| Compound | Case | Method | Result |
|---|---|---|---|
| second transition state in the aqueous cleavage of the In-O bond of In(OH)2(H2O)-OSi(OH)3 (a cluster model of a silicate of In) by H2O2 (keeping its O-O bond) | 3 further explicit waters, etchant at 1 mol/L, a path on which the metal first binds the new group; at this point: 2 H transfers | B3LYP-D4/C-PCM | In-O distance (bond to the leaving group) 2.140 Å; magnitude of the imaginary frequency 1204 cm-1 |
| third transition state in the aqueous cleavage of the In-O bond of In(OH)2(H2O)-OSi(OH)3 (a cluster model of a silicate of In) by F⁻ | 3 further explicit waters, etchant at 1 mol/L, a path on which the metal first binds the new group; at this point: In-O breaks | B3LYP-D4/C-PCM | In-O distance (bond to the leaving group) 2.657 Å |